Within DFT (r2SCAN), SiGe(110) covered by PdCoO2 is found to have a specific interface energy γ_i of -3.62 J/m².
a-Al2O3 covered by Zr3Tl was studied in DFT (r2SCAN) (remark: a learned potential made the glass), where its work function of the separated electrode equals 3.519 eV and its unrelaxed work of separation equals 2.045 J/m².
Within r2SCAN+rVV10 with HSE06 band edges, Ta(110) on a TiO2-terminated cubic perovskite-structured BaTiO3(001) substrate is found to have a φ_Bn of 0.06 eV.
the Ta(100)/Po(100) interface was studied in r2SCAN+rVV10, where its work of separation W_sep equals 3.38 J/m², its minimum interfacial distance equals 2.94 angstrom and its work function difference (Ta minus Po) equals -0.55 eV.
Within DFT (r2SCAN), a-HfO2 covered by largely disordered Ca3Au, interfacial oxygen 7 nm⁻² (remark: a learned potential made the glass; this method failed its lab check) is found to have an effective work function of 3.303 eV.
Within r2SCAN+rVV10, the GeSe(001)/Bi2TeO6(010) interface is found to have a work of separation W_sep of 0.75 J/m², a minimum interfacial distance of 1.80 angstrom and an interface dipole (ID) of -0.57 eV.
the CsPbF3(110)/hexagonal BN(0001) heterojunction was studied in r2SCAN+rVV10 with HSE06 band edges, where its band offset VBM(CsPbF3) − VBM(BN) equals 1.88 eV.
Within hybrid DFT (HSE06), Bi substituting for Si at the type-A CoSi2(111)/Si(111) interface (2D concentration of 1.95×10¹⁴ atoms per cm²) (remark: the contact is strongly strained; an idealized interface; the same calculation in r2SCAN failed its lab check) is found to have a total energy with the impurity replacing Si in the interior of Si minus that with it at the main interface site of 0.56 eV, an energy at the substitutional site in the third Si atomic layer relative to the main interface site of 0.24 eV, an energy for Si-site substitution in the second atomic layer of Si with respect to the main interfacial site of 0.10 eV, an energy on the substitutional site in the first atomic layer of Si relative to the main interface site of 0.00 eV and an E(Si site, bulk CoSi2) − E(main interface site) of 1.42 eV.
Pt impurity at the Ni site of the NiGe(001)/Ge(001) heterointerface (2D concentration of 1.03×10¹⁴ atoms per cm²) was studied in hybrid DFT (HSE06) (remark: the Fermi level reaches a band edge; a coarse k-mesh; an idealized interface; the same calculation in r2SCAN failed its lab check), where its ΔΦ_Bn (doped − undoped) equals -0.01 eV.
Within r2SCAN+rVV10, Sn(100) on a BN(0001) (layered boron nitride type) substrate is found to have an equilibrium interfacial distance d_0 of 3.73 angstrom.
Within HSE06+SOC, In0.25Al0.75As/In0.5625Al0.125Ga0.3125As0.5P0.5 on AlP0.5625Sb0.4375(001) is found to have a band offset CBM(In0.5625Al0.125Ga0.3125As0.5P0.5) − CBM(In0.25Al0.75As) of -0.462 eV, a band offset VBM(In0.25Al0.75As) − VBM(In0.5625Al0.125Ga0.3125As0.5P0.5) of -0.120 eV, a calculated band gap of In0.25Al0.75As of 1.929 eV and a calculated band gap of In0.5625Al0.125Ga0.3125As0.5P0.5 of 1.347 eV.
Within HSE06+SOC, the junction between In0.9375Ga0.0625P and In0.8125Ga0.1875As0.0625P0.9375 (substrate: InP(001)) is found to have a band offset CBM(In0.8125Ga0.1875As0.0625P0.9375) − CBM(In0.9375Ga0.0625P) of 0.025 eV, a band offset VBM(In0.9375Ga0.0625P) − VBM(In0.8125Ga0.1875As0.0625P0.9375) of -0.072 eV, a calculated band gap of In0.9375Ga0.0625P of 1.365 eV and a calculated band gap of In0.8125Ga0.1875As0.0625P0.9375 of 1.317 eV.
Within HSE06+SOC, the junction between Al0.375Ga0.625N and In0.0625Ga0.9375N (substrate: GaN(0001)) (remark: this method failed a lab check: barrier for holes) is found to have a band offset VBM(Al0.375Ga0.625N) − VBM(In0.0625Ga0.9375N) of -0.314 eV.
CoSi2 on GaP(001) was studied in DFT (r2SCAN), where its specific interface energy γ_i equals 1.20 J/m².
the Zr5Te4(110)/Sr2Si(001) interface was studied in r2SCAN+rVV10, where its minimum interfacial distance equals 2.73 angstrom and its interface dipole (ID) equals 1.18 eV.
Au(001) on an Al-terminated aluminium diboride-structured AlB2(10−14) substrate was studied in r2SCAN+rVV10 (remark: this method failed its lab check), where its work of separation W_sep equals 2.87 J/m², its work of adhesion (capped at twice the metal surface energy) equals 2.79 J/m² and its contact angle equals 0 deg.
Within r2SCAN+rVV10 with HSE06 band edges, the Rb2PbCl6(111)/Li2CeN2(0001) heterojunction is found to have a band offset VBM(Rb2PbCl6) − VBM(Li2CeN2) of -1.47 eV and a band offset CBM(Rb2PbCl6) − CBM(Li2CeN2) of -1.87 eV.
Ni2Si on InP(001) was studied in r2SCAN with HSE06 band edges (remark: this method failed a lab check: a barrier's change between two contacts on one III–V crystal; this method failed a lab check: a barrier's change between two nitrides or other such compounds on Si or Ge), where its φ_Bn equals 0.44 eV and its φ_Bp equals 0.90 eV.
the AlInAs2(100) [zincblende (110)]/hexagonal CuI(11-20) interface was studied in r2SCAN+rVV10, where its work of separation W_sep equals 0.53 J/m², its minimum interfacial distance equals 2.31 angstrom and its interface dipole (ID) equals 0.44 eV.
Within dielectric-dependent PBE0, a-Sm0.7B0.3O1.5/GaN (remark: a learned potential made the glass; 4f levels left out) is found to have a calculated energy gap of the insulator of 6.120 eV.
the TaNi2(110)/PtTe2(0001) interface was studied in r2SCAN+rVV10, where its work of separation W_sep equals 1.89 J/m², its minimum interfacial distance equals 2.41 angstrom and its work function difference (TaNi2 minus PtTe2) equals 0.36 eV.
LaGa2 on Si(001) was studied in r2SCAN with HSE06 band edges (remark: this method failed its lab check), where its φ_Bn equals 0.32 eV and its φ_Bp equals 0.80 eV.
R-3 La4Ti3O12(0001) on P42/mnm SnO2(101) was studied in r2SCAN+rVV10, where its work of separation W_sep equals 1.25 J/m², its minimum interfacial distance equals 2.05 angstrom and its interface dipole (ID) equals -1.55 eV.
the BaNb4O6(001)/LaGa2(10-12) interface was studied in r2SCAN+rVV10, where its work of separation W_sep equals 2.20 J/m², its minimum interfacial distance equals 2.42 angstrom and its work function difference (BaNb4O6 minus LaGa2) equals 0.85 eV.